Computed values

Calculations on F(O) substitutional point defect at the 180° domain wall with (010) wall plane in FE orthorhombic Pca2_1 HfO2 (DW: locally Pbca (tetragonal pattern inverted, polar layers in register), charge: +1, defect position in nonpolar parent cell: (0.25, 0.25, 0.25), site: 4-fold O, DW area per defect: 53 Å²) with PBEsol on r2SCAN+rVV10 geometries (remark: not checked against measurements; uncorrected for its images' field, which can attract the wall) yield an Eb to the domain wall (positive if attractive) of 0.000 eV and an energy difference between the two domains (absolute value) of 0.000 eV.
With HSE06 + transition-state theory with a kT/h prefactor, we obtain for a vacant O site near the interface of amorphous Al2O3 on bixbyite-phase In2O3(001) (0.0 Å into the bixbyite In2O3 from interface 1, total charge 0, reaction: the O vacancy + H2 → 2 H on its cations) (remark: one path at one site in one model; not checked against measurements) a log10 of the zero-point-energy-corrected forward reaction frequency in Hz (s⁻¹) at 125 °C of 2.7, a log10 of the zero-point-energy-corrected forward reaction frequency in Hz (s⁻¹) at 400 °C of 7.1, a common logarithm of the zero-point-corrected back-reaction rate in s⁻¹ at 125 °C of 1.5 and a common logarithm of the zero-point-corrected back-reaction rate in s⁻¹ at 400 °C of 6.4.
With hybrid DFT (HSE06), we obtain for a Sb substitutional on Al (Sb_Al) in alpha-aluminium oxide [R-3c, rhombohedral] (charge +1, spin 1/2, about C3 symmetry, nucleus: O with 3 Al at 1.89 to 2.03 Å and 1 Sb at 2.11 Å, 2.11 Å from the atom with the most spin, mean of 3 alike) (remark: this charge is never the stable one) a smallest-magnitude principal value of the ¹⁷O hyperfine tensor of -21.0 MHz, a ¹⁷O HFC principal value Aii (second largest in magnitude) of -21.1 MHz, a principal component of A(¹⁷O) with the largest absolute value of -44.6 MHz and a core contribution to the ¹⁷O Fermi contact term of 5.90 MHz.
Calculations on an unsupported 12-cation-layer ZrO2 (101) slab cleaved from the centrosymmetric orthorhombic Pbcn phase (orientation given in the axes of a 5.0 × 5.6 × 5.2 Å cell, both faces clean) with r2SCAN+rVV10 (remark: not checked against measurements; the Pbcn crystal isn't quite a minimum; the film left that phase as it relaxed, and what it became depends on the search) yield an ECN of cation layer 1 from each surface, averaged over the two sides of 5.5, an ECN of cation layer 2 from each surface, averaged over the two sides of 6.3, an ECN of cation layer 3 from each surface, averaged over the two sides of 6.0, an ECN of cation layer 4 from each surface, averaged over the two sides of 6.1, an ECN of cation layer 5 from each surface, averaged over the two sides of 6.0 and an ECN of cation layer 6 from each surface, averaged over the two sides of 6.0.